Simulation summary

ordered Ga$_{0.5}$Al$_{0.5}$As (P3m1, trigonal)
functional: r2SCAN+SOC
atomic volume: 22.8 A^3/atom

TiZrSnS6 (R-3), R-3 order with 0% unlike pairs
functional: rev-vdW-DF2
total energy with respect to the R3-ordered phase: -7.278 meV atom⁻¹

Hf$_{2}$TlC (P6$_{3}$/mmc, hexagonal), -1.5% axial strain in the [0001] direction
functional: PET-OMAD-S (machine-learned potential)
strain-induced change in total energy: 2.788 meV atom⁻¹
uniaxial tensile stress (negative in compression): -3.392 GPa

CeNi (Cmcm, orthorhombic), +0.5% axial strain in the [010] direction
functional: r²SCAN
distance from cerium to the furthest atom in its first coordination sphere: 3.129 Å

PbH$_{3}$BrClF (Pnma, orthorhombic), at a pressure of 2 GPa
functional: HSE06+D3(BJ)
conduction-band effective mass: 0.90 m₀

Mg5NiIn (P4/mmm), -0.75% biaxial strain in the (001) plane
functional: N12
atomic volume: 19.9 A^3/atom

Sr$_{2}$Cr$_{3}$O$_{3}$S$_{2}$ (Pbam, orthorhombic)
functional: GGA-PBEsol
E$_{f}$: -1.64 eV atom⁻¹

cubic RuCs2F6 (Fm-3m, #225)
functional: LAK
net magnetization: 0.22 μ_B/atom